Computed values

At the PBEsol (partly with r2SCAN force constants) + T-matrix and Boltzmann transport level, a K-on-In substitution (KIn) in IGZO (ZnInGaO4) [R3m, No. 160] (ordered approximant, 1e20 defects/cc, each with charge -2, excl. free-carrier scattering, directional avg.) (remark: the same calculation in r2SCAN missed its lab check on dopants that give free carriers; the defect's scattering is probably a little low; the real, disordered material conducts heat much less well) shows a thermal conductivity (lattice part, 200 K) of 31.7 W/(m K), a thermal conductivity (lattice part, 400 K) of 14.3 W/(m K) and a thermal conductivity (lattice part, 600 K) of 9.29 W/(m K).